{"formula": "reaction Sc(acac)* + H* → Sc* + Hacac* on Sc/Si-terminated ScSi(010) (axes c < a < b)", "case": "Hacac: acetylacetone (enol), acac: acetylacetonate", "xc": "rev-vdW-DF2", "remark": "the program warned about an electronic state; the saddle is only one stage's, and another may be higher; DFT didn't follow the whole path", "transition-state Sc–O bond length for the bond being broken [Å]": 2.96, "O-H bond length in the transition state (forming bond) [Å]": 1.02, "TS imaginary mode frequency with a frozen slab (absolute value) [cm^-1]": 59, "net Bader charge of the adsorbate at the transition state [e]": -1.05, "ZPE(TS) − ZPE(reactant state) [eV]": 0.06}